DFT results

ThZn2 (P6/mmm) | PBE | energy of formation -0.28 eV/atom
monoclinic Cs3GdO8P2 (P2_1) | r2SCAN | theoretical least direct gap 4.76 eV
fourfold-coordinated vacancy adjacent to Sn in HfO2 at Δμ(O) = −1 eV | VASP (PBEsol, Makov-Payne) | depth of the first electron 2.02 eV | optical depth of the first electron 3.41 eV | correlation energy U -0.494 eV
tetragonal BaLiPt (P4/nmm), (001) slab | r2SCAN | surface energy 0.36 J/m2
BaNH (Ibam) | r2SCAN+rVV10 | theoretical band gap 1.46 eV
orthorhombic Gd3Ni (Cmcm) | r2SCAN | largest atomic moment 7.29 μB | magnetisation 2.55 T | size of the spin polarisation at Fermi level 36 % | lead of parallel spins over the best other order 22 meV per magnetic atom
tetragonal ErHS (P4/nmm) | r2SCAN | volume 14.8 Å³/atom
WSe2:Nb (N_Nb = 10^20.25 cm⁻³, T_growth = 600 °C, anion share = 0.15) | VASP (PBEsol with hybrid band edges) (remark: an upper limit) | log10 of the compensating charge per cm³ 12